DFT results

Calculations on the neutral S vacancy (next to 1 Hf and 2 V) in a sheet of HfVS<sub>2</sub>Se<sub>2</sub> (relative to the pure elements, supercell of 36 atoms) with optPBE-vdW (remark: doubtful: it includes the strain energy of another functional's geometry) yield a formation enthalpy of 1.6 eV. With HSE06, we obtain for Sn incorporated on the In sublattice in cadmium indium selenide (space group I4<sub>1</sub>/amd) (1 out of 8) (remark: doubtful: it includes the strain energy of another functional's geometry) a substitution energy of 1.1 eV. With LDA, we obtain for a neutral S vacancy (site 1 of 6) in HfSnPtS6 (space group P3m1) (36-atom cell, from the pure elements) (remark: doubtful: it includes the strain energy of another functional's geometry) a formation enthalpy of 3.0 eV. With r²SCAN, we obtain for Sb incorporated on the Te sublattice in Ag<sub>2</sub>HgGeS<sub>2</sub>Te<sub>2</sub> (space group Fmm2) (1 out of 8) (remark: doubtful: it includes the strain energy of another functional's geometry) a substitution energy of 0.7 eV. With vdW-DF2, we obtain for zinc monoxide(001) surface (space group Pbca) (d<sub>slab</sub> = 8.4 Å) an ionisation energy of 6.4 eV. Experiment gives ZnO (P63mc) an ionisation energy of 7.82 eV (photoemission threshold). Calculations on F substituting for S (next to 4 Zn) in CdZn4S2Se3 (space group Imm2) (1 in 6) with HSE06 yield a substitution energy of 0.2 eV. With HSE06, we obtain for CuAgZnSiS2Te2 (space group C2) an average volume per atom of 24 A^3/atom. Calculations on a neutral Pb vacancy (site 1 of 4) in Pb7SnS8 (space group P4/mmm) (32-atom cell) with AM05 yield a calculated gap between the highest occupied and lowest unoccupied levels of 0.000 eV.